When the reaction P-O + CH3OH → P-OCH3 + H-O of one molecule with one P-O bond in borophosphosilicate glass with three B and two P to 14 Si (modelled as Si28B6P4O75) (at one 1.57 Å bond picked as typical, with the attacked P bonded to 4 O, and the leaving O to 1 P and 1 Si at an angle of 163° to the bond, at the transition state) is calculated with r²SCAN+rVV10 (remark: the glass is a bond-switching model; other bonds change too; the highest of 2 saddles; the H passes by way of another atom; a higher saddle may lie on the way), the Bader charge of the attacked P is 3.74 e, the Bader charge of the leaving O is -1.53 e, the Bader charge of the molecule's O is -1.36 e and the Bader charge of the transferred H is 0.68 e.